{"compound": "copper(II) sulfide (CuS)", "space_group": "Fm-3m", "method": "AM05", "electronic density of states near the Fermi level (within about 0.2 eV) [states/eV per atom]": 0.499, "Fermi-surface average of vF [10⁵ m/s]": 7.887}
{"compound": "PdNi3Sn4 intermetallic", "space_group": "Pm", "method": "SCAN", "electronic density of states near the Fermi level (within about 0.2 eV) [states/eV per atom]": 0.263}